Calculated properties

orthorhombic Tm4Pd3Ge (space group Pmm2)
functional: r²SCAN
remark: 4f moments left out
net magnetization: 0.0 μB/atom

monoclinic IrN2 (space group P2_1/c)
functional: r²SCAN
net magnetization: 0.0 μB/atom

orthorhombic Nb3SiC (space group Cmcm)
functional: r²SCAN
net magnetization: 0.0 μB/atom

tetragonal MgGa2GeN4 (space group I-42m)
functional: r²SCAN
net magnetization: 0.0 μB/atom

tetragonal SrTiN2 (space group P4/nmm)
functional: HSE
net magnetization: 0.0 μB/atom

orthorhombic BiZr4Te3 (space group Pmmn)
functional: r²SCAN
net magnetization: 0.0 μB/atom

hexagonal LuScO3 (space group P6_3cm)
functional: r²SCAN
net magnetization: 0.0 μB/atom

tetragonal La3Cu2 (space group I4/mmm)
functional: r²SCAN
net magnetization: 0.1 μB/atom